Na substituting for Cs in CsRb3H4 [Pm-3m] (1 in 4) was studied in DFT-LDA (remark: doubtful: it includes the strain energy of another functional's geometry), where its energy of substitution equals 0.20 eV.